DFT results

monoclinic Rb$_2$CaCe$_2$Se$_6$ (No. 12) by r²SCAN+rVV10 → mean Bader charge (Rb) 0.81 e, mean Bader charge (Ca) 1.50 e, mean Bader charge (Ce) 1.86 e, mean Bader charge (Se) -1.14 e